Calculated properties

- rhombohedral AlBiO3: DFT-PBEsol crystallographic density D_x 8.56 g cm⁻³, ΔE vs. competing phases 17 meV per atom; vs expt.: density = 8.201 g/cm³ (perovskite, from unit-cell volume)